Computed values

crystal	case	theory	remark	overall reaction energy per atom removed [eV]
α-AlF3(11-20) surface	reaction Al* + 3 F* + 2 SiH4(g) → Al vacancy + AlH2F(g) + 2 SiH3F(g) at a top Al atom (originally bonded to 5 F), A = 1.39 nm² per surface cell	ωB97M-V//r2SCAN+rVV10	r2SCAN+rVV10 missed its lab check on which materials etch	5.11
fluorinated α-Al2O3(0001) with 10.2 F/nm²	reaction Al* + 3 F* + 2 SiCl4(g) → Al vacancy + AlFCl2(g) + 2 SiFCl3(g) at a top Al atom (originally bonded to 3 F and 3 O), on a reconstructed surface, cell area 1.37 nm²	rev-vdW-DF2//r2SCAN+rVV10	r2SCAN+rVV10 missed its lab check on which materials etch; the starting site has a lower form; the surface has many rebuilt forms, and lower ones may exist	3.54
amorphous HfO2 (6.7 F nm⁻²)	reaction Hf* + 4 F* + HI(g) → Hf vacancy + HfF3I(g) + HF(g) at a top Hf atom (originally bonded to 5 F and 1 O), A = 1.19 nm² per surface cell	rev-vdW-DF2//r2SCAN+rVV10	r2SCAN+rVV10 missed its lab check on which materials etch; one patch of a glass that a learned potential made; the surface is metastable, as it has a lower form	3.77
HfF4(100) surface with one added formula unit of HfF4	reaction Hf* + 4 F* + 2 SiCl4(g) → HfF2Cl2(g) + 2 SiFCl3(g) at the added Hf atom (originally bonded to 6 F), A = 1.52 nm² per surface cell	r2SCAN+rVV10	this method missed its lab check on which materials etch	1.40